First-principles data

| crystal | space group | system | theory | remark | result |
|---|---|---|---|---|---|
| orthorhombic Pd3Au2Mg intermetallic | Cmmm | - | DFT (r2SCAN) | - | near-Fermi-level density of states (DOS, window half-width ≈ 0.4 eV) 0.411 states/eV per atom |
| tetragonal Y2ScInO (yttrium scandium indium oxide) | P4/mmm | neutral Y_{In}, 30-atom cell, from the pure elements | vdW-DF-cx | doubtful: it includes the strain energy of another functional's geometry | ΔEf 2.6 eV |
| orthorhombic Co2NiAl3 intermetallic | Cmmm | - | DFT (r2SCAN) | - | magnetization M 0.2 μB/atom |
| monoclinic Ag2MnF6 (silver manganese fluoride) | C2/m | Pb_{Ag}, 1 in 6 | DFT (r2SCAN) | - | net spin magnetic moment per cell 10 μB; largest on-site spin moment 3.409 μB |
| orthorhombic In6P4SbAs | C222 | - | DFT (LDA) | - | cell volume per atom 27 Å^3/atom |
| trigonal Y2ZnGa3 intermetallic | P3m1 | (11-20) facet, 6.5 Å film | hybrid DFT (HSE06) | - | computed band gap 0.0 eV |
| tetragonal Zn4STe3 | I-42m | (100) facet, 14.7 Å film | hybrid DFT (HSE06) | - | computed band gap 1.6 eV |
| CaTi2O4 | Cmcm | Ta substituting for Ti, 1 in 12 | DFT (r2SCAN) | - | unit-cell edge length a 3.093 Å; lattice constant b 9.712 Å; c lattice constant 10.05 Å; average nearest-neighbor distance at the 6-coordinate dopant site 2.072 Å; ΔV_atom/V_atom 0.995 % |
| rhombohedral SrNiCuSi (strontium nickel copper silicide) | R3m | - | optPBE-vdW | - | near-Fermi-level density of states (DOS, window half-width ≈ 0.2 eV) 0.467 states/eV per atom; average Fermi velocity 5.480 10⁵ m/s |
| Fe3Pt2Ni5 | P2/m | - | MACE-MPA-0 (machine-learned potential) | - | shear modulus (VRH average) 77.81 GPa; aggregate Young's modulus Y (VRH) 206.1 GPa; Hill-averaged Poisson ratio 0.324; polycrystalline longitudinal sound velocity 5.122 km s⁻¹; isotropic aggregate VS 2.611 km s⁻¹; θD from elastic constants 376.5 K |
| Na2MgSnSe4 | I-4 | - | hybrid DFT (HSE06) | - | computed Eg (direct) 2.675 eV |
| rhombohedral Sr2ScBiO6 (strontium scandium bismuth oxide) | R-3 | - | SOGGA | - | electron band mass 0.63 m_e |
| tetragonal ZrAu intermetallic | P4/mmm | Ag_{Au}, 1 in 16 | DFT (r2SCAN) | - | near-Fermi-level density of states (DOS, window half-width ≈ 0.4 eV) 0.955 states/eV per atom |
| tetragonal BaLa2ZnS5 (barium lanthanum zinc sulfide) | I4/mcm | Ca_{La}, 1 in 8 | AM05 | doubtful: it includes the strain energy of another functional's geometry | substitution energy E_sub 2.1 eV |
| trigonal HfZrVS6 (hafnium zirconium vanadium sulfide) | P312 | 2D form, 1 layer | DFT (LDA) | - | near-Fermi-level density of states (DOS, window half-width ≈ 0.2 eV) 0.583 states/eV per atom; spin polarization P close to the Fermi level 98.97 %; largest on-site spin moment 0.930 μB |
| tetragonal LiGaO2 (lithium gallate) | I-42d | neutral V_{O}, 32-atom cell, from the pure elements | DFT (r2SCAN) | - | ΔEf 4.5 eV |